Computed values

formula & case & method & remark & transition level above valence band of amorphous InGaZnO4 (+3/+2) [eV] \\
\hline
In interstitial at the a-SiO2/a-InGaZnO4 interface, structural model 2 & 3.7 Å deep in the amorphous SiO2 measured from interface #2, number of O bonds 4 for charge +3 e and 1 for charge +1 e & HISS & one site in one model; one charge is only metastable; includes a wider rearrangement of the stack; not converged with the cell's size; an unsure charge correction; the same calculation in HSE06 missed its lab check & 3.65 \\